First-principles data

crystal, theory, remark, thermochemical threshold energy at 0 K [eV]
gas-phase CF3⁺ formation via e⁻ + GeH(CF3) → GeH + CF3⁺ + 2e⁻, ωB97M-V//ωB97X-D3(BJ), not checked against measurements, 11.65